## Ti5Rh3 (Im-3m)
DFT (PBEsol) results
density of states within about 0.4 eV of the Fermi level: 1.050 states/eV per atom

## Sr4Au6AlGa (Fmm2)
DFT (PBEsol) results
density of states within about 0.4 eV of the Fermi level: 0.525 states/eV per atom
highest zone-centre vibration of the computed cell: 299.2 cm⁻¹

## CoPd5 (R32, no. 155), Fe replacing Co (FeCo), 1 out of 4
DFT (PBEsol) results
substitution energy: -0.60 eV

## Fe3Ir (R-3m, no. 166), (0001) slab, 5.1 Å thin film
HSE06 hybrid DFT results
remark: doubtful
work function: 4.17 eV